Within harmonic transition-state theory on RPBE//rev-vdW-DF2, the formation of 2 NH2* from N2H4* on Mo(110) at a precoverage of 12.5 NH nm⁻² (slab cell with a surface area of 1.12 nm²) (remark: the barrier may be too high, as the path starts above the reactants' lowest state) is found to have a log10 kb (s⁻¹ per site, unit coverages) at 300 °C of -16.4 and a log10 of the reactive sticking coefficient at 300 °C, neglecting site blocking by the layer of -17.7.